According to HISS, CoCu [Pm-3m] has a calculated band gap of 0.0 eV. According to DD-r2SCANH, LaTaO4 [P2/c] has a calculated band gap of 6.2 eV. At the hybrid DFT (HSE06) level, In3AlP3Sb [Cm] shows a calculated band gap of 0.7 eV. At the HISS level, PdRh2Si2 [P4/mbm, no. 127] shows a calculated band gap of 0.0 eV.